Simulation summary

* InTl2KF6 [P21/c, monoclinic]: r²SCAN average volume per atom 19 Å³ per atom
* Ni4Mn2Sr3P6 [I4/mmm, tetragonal]: r²SCAN average volume per atom 18 Å³ per atom
* WRb2Br6Cl [I41/amd, tetragonal]: r²SCAN average volume per atom 36 Å³ per atom
* Ga2Mn6LiGe4 [P6/mmm, hexagonal]: GGA-PBE average volume per atom 14 Å³ per atom